With HSE06 hybrid DFT, we obtain for a vacancy on the O sublattice of beta-Ga2O3 [C2/m, #12] (O site (CN = 3, two octahedral Ga neighbors), charge state 0) (remark: its small supercell probably lowers the symmetry; a lower structure may have been missed; this charge state may not be the stable one) a separation between the vacancy site and its nearest Ga neighbour of 1.50 Å, a distance of the 2nd closest Ga atom from the vacancy site of 1.91 Å and a distance from the vacancy to the 3rd nearest Ga atom of 2.01 Å.